Calculated properties

When the gas-phase dissociative ionization e⁻ + Ir(iPr-amd)(CO) → Ir(CO) + iPr-amd⁺ (rearranged) + 2 e⁻ (iPr-amd: N,N'-diisopropylacetamidinato) is calculated with r2SCAN-D4//ωB97X-D3(BJ) (remark: not checked against measurements), the 0 K thermochemical threshold energy is 9.33 eV.